DFT results

Task: estimate the r²SCAN on r²SCAN+rVV10 geometries result for one N2 molecule in amorphous SiO2 of ordinary density, built by bond switching (at one cell's bottleneck, in a ring of 8 Si and 8 O atoms, centred 2.03 Å from the nearest atom of the undisturbed glass, closest contact N to O 2.52 Å) (remark: the same calculation in r2SCAN+rVV10 missed its lab check on average over such films; the glass is a bond-switching model; the top is approximate, as no saddle converged).
Answer: permeation barrier (highest point on the lowest-barrier path through the glass, relative to the free gas) 1.24 eV and diffusion activation energy E_D (maximum along the most favourable pathway through the glass, measured from the most stable site) 1.30 eV